Calculated properties

1. Ir4AgCu in Amm2: DFT-r2SCAN electronic DOS in a window of about ±0.2 eV centered on the Fermi energy 1.121 states/eV per atom, shear modulus (VRH average) 91.45 GPa, Young's modulus E in the Hill approximation 245.2 GPa, isotropic Poisson ratio (VRH) 0.341, longitudinal sound speed in the polycrystalline material 4.561 km s⁻¹, transverse wave speed c_T in a polycrystalline solid 2.241 km s⁻¹
2. Mg2Al in C2/c: DFT-r2SCAN electronic DOS in a window of about ±0.2 eV centered on the Fermi energy 0.418 states/eV per atom, shear modulus (VRH average) 15.14 GPa, Young's modulus E in the Hill approximation 41.35 GPa, isotropic Poisson ratio (VRH) 0.365, longitudinal sound speed in the polycrystalline material 5.840 km s⁻¹, transverse wave speed c_T in a polycrystalline solid 2.689 km s⁻¹
3. La4GeAsTe2 in P2/m, +0.5% biaxial strain in the (010) plane: DFT-PBEsol electronic DOS in a window of about ±0.2 eV centered on the Fermi energy 0.338 states/eV per atom, E_strain 0.550 meV atom⁻¹, average in-plane stress (tensile positive) 0.575 GPa
4. Zr2CoPtCu2Ga2 in P-4m2: DFT (LDA) electronic DOS in a window of about ±0.2 eV centered on the Fermi energy 0.653 states/eV per atom
5. Co2FeSi in Fm-3m, +5.4% shear deformation between [001] and [110]: DFT (LDA) (remark: doubtful: the average over energy may be far from the value at the Fermi level itself, and can even change the other way) electronic DOS in a window of about ±0.2 eV centered on the Fermi energy 1.336 states/eV per atom
6. Ti4CoCu in P4/mmm, +1% (110) biaxial strain: AM05 electronic DOS in a window of about ±0.2 eV centered on the Fermi energy 0.687 states/eV per atom, electron spin polarization in an energy window around E_F -0.26 %, highest spin moment of any atom 0.199 μ_B
7. TaMoCo4Al2 in P4/mmm, -1.5% (001) biaxial strain: DFT-r2SCAN electronic DOS in a window of about ±0.2 eV centered on the Fermi energy 0.284 states/eV per atom, electron spin polarization in an energy window around E_F 92.65 %, highest spin moment of any atom 1.241 μ_B
8. CuPt-ordered In2AsSb in R3m: DFT-r2SCAN (remark: doubtful) electronic DOS in a window of about ±0.2 eV centered on the Fermi energy 0.026 states/eV per atom
9. Cu4AgGa in Cmmm: GAM electronic DOS in a window of about ±0.2 eV centered on the Fermi energy 0.303 states/eV per atom
10. B2 PtAl in Pm-3m: DFT-r2SCAN (remark: doubtful: the average over energy may be far from the value at the Fermi level itself, and can even change the other way) electronic DOS in a window of about ±0.2 eV centered on the Fermi energy 0.312 states/eV per atom
11. MnPt6In in P4/mmm, +1.8% shear deformation between [110] and [001]: WC electronic DOS in a window of about ±0.2 eV centered on the Fermi energy 0.796 states/eV per atom, electron spin polarization in an energy window around E_F 14.06 %, highest spin moment of any atom 3.602 μ_B
12. ZrGe in P63/mmc, optimized from the NiAs prototype: SOGGA electronic DOS in a window of about ±0.2 eV centered on the Fermi energy 0.399 states/eV per atom, Fermi velocity averaged over the Fermi surface 3.969 10⁵ m/s, energy relative to the Pnma phase 333.5 meV atom⁻¹
13. RhSbTe in Pmn21: AM05 electronic DOS in a window of about ±0.2 eV centered on the Fermi energy 0.177 states/eV per atom
14. VPt3 in Pm-3m, at 3 GPa: DFT-PBEsol electronic DOS in a window of about ±0.2 eV centered on the Fermi energy 1.054 states/eV per atom, electron spin polarization in an energy window around E_F 73.69 %, highest spin moment of any atom 1.382 μ_B; vs lab value: VPt3 (phase not stated) at ambient pressure: ordered moment = 1 μB (for V, 1.7 K, atomically ordered)
15. Co3Ni4 in I4/mmm, +0.8% uniaxial strain parallel to [001]: DFT-PBEsol electronic DOS in a window of about ±0.2 eV centered on the Fermi energy 1.090 states/eV per atom, electron spin polarization in an energy window around E_F -71.69 %, highest spin moment of any atom 1.661 μ_B, E_strain 0.343 meV atom⁻¹, axial stress under uniaxial loading (tensile positive) 1.653 GPa
16. CoPd5 in R32: DFT (LDA) electronic DOS in a window of about ±0.2 eV centered on the Fermi energy 1.354 states/eV per atom, electron spin polarization in an energy window around E_F -58.82 %, highest spin moment of any atom 2.065 μ_B
17. ZnAu in P4/mmm, on the lattice of TaAu: DFT (LDA) electronic DOS in a window of about ±0.2 eV centered on the Fermi energy 0.307 states/eV per atom, Fermi velocity averaged over the Fermi surface 11.38 10⁵ m/s
18. FePt4Ni4 in I4/mmm, -2.4% axial strain along [100] at fixed cross-section: DFT-PBEsol electronic DOS in a window of about ±0.2 eV centered on the Fermi energy 0.958 states/eV per atom, electron spin polarization in an energy window around E_F -21.12 %, highest spin moment of any atom 2.914 μ_B, E_strain 10.31 meV atom⁻¹, axial stress under uniaxial loading (tensile positive) -10.97 GPa
19. Y4SnGeSe2 in P2/m: DFT-PBEsol electronic DOS in a window of about ±0.2 eV centered on the Fermi energy 0.282 states/eV per atom
20. YGe2 in I4/mmm: HSE12s electronic DOS in a window of about ±0.2 eV centered on the Fermi energy 0.474 states/eV per atom, Fermi velocity averaged over the Fermi surface 6.977 10⁵ m/s
21. BaNi3 in R-3m, -3% (0001) biaxial strain: AM05 electronic DOS in a window of about ±0.2 eV centered on the Fermi energy 0.918 states/eV per atom, Fermi velocity averaged over the Fermi surface 2.760 10⁵ m/s
22. PbZnSbF in P4/nmm: OFR2 electronic DOS in a window of about ±0.2 eV centered on the Fermi energy 0.161 states/eV per atom
23. Zr2Ru3CoSi2Ge in Amm2: HSEsol electronic DOS in a window of about ±0.2 eV centered on the Fermi energy 0.344 states/eV per atom
24. B2 IrAl: DFT-PBEsol electronic DOS in a window of about ±0.2 eV centered on the Fermi energy 0.313 states/eV per atom